{"formula": "Sn3SiO8", "sg": "P2", "xc": "PBEsol", "average of the 6 shortest interatomic distances from the Si site [Å]": 1.831}